First-principles data

According to r2SCAN+rVV10, PdPtSe4 (P2/m) has a layer electron affinity of 4.96 eV, a layer thickness between outermost nuclei of 2.66 Å, a layer spacing in the crystal of 5.01 Å and a shortest contact between layers of 3.19 Å.
At the r2SCAN+rVV10 level, Cu(IO3)2 (P2_1/m, No. 11) shows a layer electron affinity of 4.75 eV, a layer net moment of 1 μB per formula unit, a layer thickness between outermost nuclei of 6.62 Å, a layer spacing in the crystal of 8.15 Å and a shortest contact between layers of 2.89 Å.